atomic Cu adsorbed on Al/Cu-terminated θ-CuAl2(101); rev-vdW-DF2; smallest bond length between Cu of the adsorbate and Al of the surface 2.38 Å; shortest copper-copper bond from adsorbate to surface 2.57 Å